{"formula": "Si (silicon)", "sg": "Fd3̄m", "case": "ordered substitutional alloy with Te occupying 1/16 of the Si sites, F4̄3m Si₁₅Te cell, zero net charge, (111)[112̄] shear deformation with all other strains free to relax", "xc": "r2SCAN", "change in volume when sheared to 17.5% strain [%]": -1.0, "change in volume when sheared to 21% strain [%]": -1.5, "change in volume when sheared to 24.5% strain [%]": -2.1, "change in volume when sheared to 28% strain [%]": -2.6, "change in volume when sheared to 31.5% strain [%]": -3.4, "change in volume when sheared to 35% strain [%]": -4.2}
{"formula": "AlN (aluminum nitride)", "sg": "P6₃mc", "case": "wurtzite-type, under isotropic tension", "xc": "r2SCAN", "relative volume change at 0.8% mean linear strain [%]": 2.4, "relative volume change at 2% mean linear strain [%]": 6.1, "relative volume change at 4% mean linear strain [%]": 12.5, "relative volume change at 6% mean linear strain [%]": 19.1, "relative volume change at 8% mean linear strain [%]": 26.0, "relative volume change at 10% mean linear strain [%]": 33.1}
{"formula": "Ru (ruthenium)", "sg": "P6₃/mmc", "case": "[0001] tensile test at a constant confining pressure of 8 GPa, other stresses relaxed, stress and strain measured from the hydrostatically compressed state", "xc": "r2SCAN", "remark": "past the first instability in r2SCAN", "volumetric strain at a tensile strain of 25% [%]": 15.1}
{"formula": "NiAl", "sg": "Pm-3m", "case": "under a constant hydrostatic pressure of 8 GPa, in tension along [100], other stresses relaxed, stress and strain counted from the hydrostatic state", "xc": "r2SCAN", "volumetric strain at a tensile strain of 30% [%]": 5.8, "volumetric strain at a tensile strain of 32.5% [%]": 6.9, "volumetric strain at a tensile strain of 35% [%]": 8.2, "volumetric strain at a tensile strain of 37.5% [%]": 9.6}
{"formula": "C (carbon)", "sg": "Fd3̄m", "case": "uniaxial tension along [111] superimposed on a constant hydrostatic tensile stress of 2 GPa, other stress components relaxed, stress and strain relative to the hydrostatic state", "xc": "r2SCAN", "volumetric strain at a tensile strain of 13.8% [%]": 12.6, "volumetric strain at a tensile strain of 15% [%]": 13.2}
{"formula": "Al₃Pd₂", "sg": "P3̄m1", "case": "D513 structure, in tension along [0001], other stresses relaxed", "xc": "r2SCAN", "volumetric strain at a tensile strain of 1% [%]": 0.5, "volumetric strain at a tensile strain of 2.5% [%]": 1.2, "volumetric strain at a tensile strain of 5% [%]": 2.4, "volumetric strain at a tensile strain of 7.5% [%]": 3.4, "volumetric strain at a tensile strain of 10% [%]": 4.4, "volumetric strain at a tensile strain of 12.5% [%]": 5.2}
{"formula": "CoSi₂ (cobalt disilicide)", "sg": "Fm3̄m", "case": "fluorite phase, relaxed tensile test along [111], constant confining pressure of 4 GPa, σ and ε referenced to the hydrostatically compressed crystal", "xc": "r2SCAN", "remark": "the structure may change to another form before the highest stress", "volumetric strain at a tensile strain of 22.5% [%]": 9.9}
{"formula": "LiTaO3", "sg": "R3c", "case": "LiNbO3-type structure, in uniaxial strain normal to (11-20), lateral lattice held", "xc": "r2SCAN", "volumetric strain at a tensile strain of 1.2% [%]": 1.2, "volumetric strain at a tensile strain of 3% [%]": 3.0, "volumetric strain at a tensile strain of 6% [%]": 6.0, "volumetric strain at a tensile strain of 7.5% [%]": 7.5, "volumetric strain at a tensile strain of 8.1% [%]": 8.1, "volumetric strain at a tensile strain of 9% [%]": 9.0}
{"formula": "W (tungsten)", "sg": "Im3̄m", "case": "tensile axis ∥ [100], all other σij = 0", "xc": "r2SCAN", "volumetric strain at a tensile strain of 1% [%]": 0.5, "volumetric strain at a tensile strain of 2.5% [%]": 1.2, "volumetric strain at a tensile strain of 5% [%]": 2.3, "volumetric strain at a tensile strain of 7.5% [%]": 3.2, "volumetric strain at a tensile strain of 10% [%]": 4.1, "volumetric strain at a tensile strain of 12.5% [%]": 4.6}
{"formula": "Cu (copper)", "sg": "Fm3̄m", "case": "shear plane (111), shear direction [112̄], isotropic tension held at 2 GPa, remaining stresses relaxed, with the hydrostatically expanded crystal as the stress and strain reference", "xc": "r2SCAN", "change in volume when sheared to 1.4% strain [%]": 0.0, "change in volume when sheared to 3.5% strain [%]": 0.0, "change in volume when sheared to 7% strain [%]": 0.1, "change in volume when sheared to 10.5% strain [%]": 0.2, "change in volume when sheared to 11.4% strain [%]": 0.2, "change in volume when sheared to 12.2% strain [%]": 0.3}
{"formula": "InP", "sg": "F-43m", "case": "in shear on (001) along [110], other stresses relaxed", "xc": "r2SCAN", "change in volume when sheared to 1.4% strain [%]": 0.0, "change in volume when sheared to 3.5% strain [%]": 0.0, "change in volume when sheared to 7% strain [%]": -0.1, "change in volume when sheared to 10.5% strain [%]": -0.2, "change in volume when sheared to 14% strain [%]": -0.3, "change in volume when sheared to 17.5% strain [%]": -0.4}
{"formula": "SiC (silicon carbide)", "sg": "P6₃mc", "case": "4H, equibiaxial tensile strain in the (112̄0) plane, out-of-plane stress relaxed", "xc": "r2SCAN", "ΔV/V0 at 0.8% biaxial strain [%]": 1.4, "ΔV/V0 at 2% biaxial strain [%]": 3.5, "ΔV/V0 at 4% biaxial strain [%]": 7.2, "ΔV/V0 at 6% biaxial strain [%]": 11.0, "ΔV/V0 at 8% biaxial strain [%]": 15.1, "ΔV/V0 at 10% biaxial strain [%]": 19.3}
{"formula": "TaN (tantalum nitride)", "sg": "P6̄m2", "case": "WC-type, uniaxial strain perpendicular to (101̄0), lateral lattice parameters fixed", "xc": "r2SCAN", "volumetric strain at a tensile strain of 1.2% [%]": 1.2, "volumetric strain at a tensile strain of 3% [%]": 3.0, "volumetric strain at a tensile strain of 6% [%]": 6.0, "volumetric strain at a tensile strain of 9% [%]": 9.0, "volumetric strain at a tensile strain of 12% [%]": 12.0, "volumetric strain at a tensile strain of 15% [%]": 15.0}
{"formula": "Ir", "sg": "Fm-3m", "case": "in shear on (001) along [110], other stresses relaxed", "xc": "r2SCAN", "change in volume when sheared to 1.4% strain [%]": 0.0, "change in volume when sheared to 3.5% strain [%]": 0.1, "change in volume when sheared to 7% strain [%]": 0.5}
{"formula": "Al (aluminum)", "sg": "Fm3̄m", "case": "[111] tensile test at a constant confining pressure of 4 GPa, other stresses relaxed, stress and strain measured from the hydrostatically compressed state", "xc": "r2SCAN", "volumetric strain at a tensile strain of 1% [%]": 0.5, "volumetric strain at a tensile strain of 2.5% [%]": 1.2, "volumetric strain at a tensile strain of 5% [%]": 2.6, "volumetric strain at a tensile strain of 7.5% [%]": 4.1, "volumetric strain at a tensile strain of 10% [%]": 5.7, "volumetric strain at a tensile strain of 12.5% [%]": 7.5}
{"formula": "TiN (titanium nitride)", "sg": "Fm3̄m", "case": "uniaxial tension along [100] superimposed on a constant hydrostatic tensile stress of 2 GPa, other stress components relaxed, stress and strain relative to the hydrostatic state", "xc": "r2SCAN", "volumetric strain at a tensile strain of 1% [%]": 0.7, "volumetric strain at a tensile strain of 2.5% [%]": 1.6, "volumetric strain at a tensile strain of 5% [%]": 3.3, "volumetric strain at a tensile strain of 7.5% [%]": 5.1}
{"formula": "Au", "sg": "Fm-3m", "case": "in shear on (111) along [11-2], other stresses relaxed", "xc": "r2SCAN", "change in volume when sheared to 17.5% strain [%]": 0.5}
{"formula": "AlAs (aluminum arsenide)", "sg": "F4̄3m", "case": "tensile axis ∥ [110], all other σij = 0", "xc": "r2SCAN", "volumetric strain at a tensile strain of 1% [%]": 0.5, "volumetric strain at a tensile strain of 2.5% [%]": 1.2, "volumetric strain at a tensile strain of 5% [%]": 2.4, "volumetric strain at a tensile strain of 7.5% [%]": 3.4, "volumetric strain at a tensile strain of 10% [%]": 4.4, "volumetric strain at a tensile strain of 12.5% [%]": 5.2}
{"formula": "Nb (niobium)", "sg": "Im3̄m", "case": "pure shear stress on the (001) plane in the [100] direction", "xc": "r2SCAN", "remark": "the structure may change to another form before the highest stress", "change in volume when sheared to 17.5% strain [%]": 0.7, "change in volume when sheared to 21% strain [%]": 1.1, "change in volume when sheared to 24.5% strain [%]": 1.6, "change in volume when sheared to 28% strain [%]": 2.2, "change in volume when sheared to 29.8% strain [%]": 2.5}
{"formula": "WSi2", "sg": "I4/mmm", "case": "C11b structure, in compression along [001], other stresses relaxed", "xc": "r2SCAN", "remark": "past the first instability in r2SCAN", "ΔV/V0 at a compressive strain of 18% [%]": -8.4, "ΔV/V0 at a compressive strain of 20% [%]": -9.0, "ΔV/V0 at a compressive strain of 22% [%]": -10.1, "ΔV/V0 at a compressive strain of 24% [%]": -11.4, "ΔV/V0 at a compressive strain of 26% [%]": -12.2, "ΔV/V0 at a compressive strain of 28% [%]": -13.0}
{"formula": "SiO₂ (silica)", "sg": "P3₁21", "case": "α-quartz phase, strained along the (112̄0) normal, zero transverse strain", "xc": "r2SCAN", "volumetric strain at a tensile strain of 15.8% [%]": 15.8, "volumetric strain at a tensile strain of 16.5% [%]": 16.5, "volumetric strain at a tensile strain of 18% [%]": 18.0, "volumetric strain at a tensile strain of 21% [%]": 21.0, "volumetric strain at a tensile strain of 24% [%]": 24.0, "volumetric strain at a tensile strain of 27% [%]": 27.0}
{"formula": "GaN (gallium nitride)", "sg": "P6₃mc", "case": "wurtzite, [0001] tension under constant 2 GPa hydrostatic tensile stress, other stress components relaxed, stress and strain relative to the hydrostatic state", "xc": "r2SCAN", "volumetric strain at a tensile strain of 13.2% [%]": 10.6, "volumetric strain at a tensile strain of 13.8% [%]": 11.2, "volumetric strain at a tensile strain of 14.4% [%]": 11.9, "volumetric strain at a tensile strain of 15% [%]": 12.7}
{"formula": "Si₃N₄ (silicon nitride)", "sg": "P6₃/m", "case": "isostructural with β-Si₃N₄, [101̄0] tensile strain under uniaxial stress conditions", "xc": "r2SCAN", "volumetric strain at a tensile strain of 15% [%]": 7.9, "volumetric strain at a tensile strain of 17.5% [%]": 9.4, "volumetric strain at a tensile strain of 20% [%]": 11.1, "volumetric strain at a tensile strain of 21.2% [%]": 12.1, "volumetric strain at a tensile strain of 21.6% [%]": 12.4, "volumetric strain at a tensile strain of 21.9% [%]": 12.7}
{"formula": "MoSi₂ (molybdenum disilicide)", "sg": "I4/mmm", "case": "C11b crystal, shear plane (001), shear direction [100], cell otherwise free to relax", "xc": "r2SCAN", "change in volume when sheared to 28% strain [%]": 7.0}
{"formula": "Ta", "sg": "Im-3m", "case": "in biaxial tension in (100), equal strains in the plane, free along its normal", "xc": "r2SCAN", "ΔV/V0 at 0.8% biaxial strain [%]": 0.6, "ΔV/V0 at 2% biaxial strain [%]": 1.5, "ΔV/V0 at 3% biaxial strain [%]": 2.2, "ΔV/V0 at 3.5% biaxial strain [%]": 2.5, "ΔV/V0 at 3.8% biaxial strain [%]": 2.5, "ΔV/V0 at 4% biaxial strain [%]": 2.5}
{"formula": "ZrB₂ (zirconium diboride)", "sg": "P6/mmm", "case": "structure type AlB₂, shear plane (112̄0), shear direction [0001], other σij = 0", "xc": "r2SCAN", "change in volume when sheared to 1.4% strain [%]": 0.0, "change in volume when sheared to 3.5% strain [%]": 0.1, "change in volume when sheared to 7% strain [%]": 0.5, "change in volume when sheared to 10.5% strain [%]": 1.1, "change in volume when sheared to 14% strain [%]": 2.0, "change in volume when sheared to 17.5% strain [%]": 3.0}
{"formula": "GaAs (gallium arsenide)", "sg": "F4̄3m", "case": "[100] tensile test at a constant confining pressure of 4 GPa, other stresses relaxed, stress and strain measured from the hydrostatically compressed state", "xc": "r2SCAN", "volumetric strain at a tensile strain of 30% [%]": 13.5, "volumetric strain at a tensile strain of 32.5% [%]": 13.6}
{"formula": "Mo (molybdenum)", "sg": "Im3̄m", "case": "[100] tensile test at a constant confining pressure of 8 GPa, other stresses relaxed, stress and strain measured from the hydrostatically compressed state", "xc": "r2SCAN", "volumetric strain at a tensile strain of 1% [%]": 0.5, "volumetric strain at a tensile strain of 2.5% [%]": 1.2, "volumetric strain at a tensile strain of 5% [%]": 2.5, "volumetric strain at a tensile strain of 7.5% [%]": 3.6, "volumetric strain at a tensile strain of 10% [%]": 4.5, "volumetric strain at a tensile strain of 12.5% [%]": 5.1}
{"formula": "MoP (molybdenum phosphide)", "sg": "P6̄m2", "case": "WC prototype, [21̄1̄0] tensile loading, all other stresses zero", "xc": "r2SCAN", "volumetric strain at a tensile strain of 15% [%]": 6.0, "volumetric strain at a tensile strain of 17.5% [%]": 6.1, "volumetric strain at a tensile strain of 20% [%]": 6.1, "volumetric strain at a tensile strain of 22.5% [%]": 5.9, "volumetric strain at a tensile strain of 25% [%]": 4.2}
{"formula": "Ga₂O₃ (gallium oxide)", "sg": "C2/m", "case": "β-gallia structure, lattice parameters b < c < a, monoclinic angle 104°, compressed in the [100] direction with transverse and shear stresses relaxed", "xc": "r2SCAN", "ΔV/V0 at a compressive strain of 10% [%]": -4.8, "ΔV/V0 at a compressive strain of 12% [%]": -5.9}
{"formula": "CdTe (cadmium telluride)", "sg": "F4̄3m", "case": "tensile axis ∥ [110], all other σij = 0", "xc": "r2SCAN", "volumetric strain at a tensile strain of 1% [%]": 0.3, "volumetric strain at a tensile strain of 2.5% [%]": 0.8, "volumetric strain at a tensile strain of 5% [%]": 1.4, "volumetric strain at a tensile strain of 7.5% [%]": 1.8, "volumetric strain at a tensile strain of 10% [%]": 2.1, "volumetric strain at a tensile strain of 12.5% [%]": 2.2}
{"formula": "MgO (magnesium oxide)", "sg": "Fm3̄m", "case": "tensile axis ∥ [100], all other σij = 0", "xc": "r2SCAN", "remark": "past the first instability in r2SCAN", "volumetric strain at a tensile strain of 12.5% [%]": 7.5, "volumetric strain at a tensile strain of 15% [%]": 9.2, "volumetric strain at a tensile strain of 17.5% [%]": 10.9, "volumetric strain at a tensile strain of 20% [%]": 12.6, "volumetric strain at a tensile strain of 22.5% [%]": 14.4}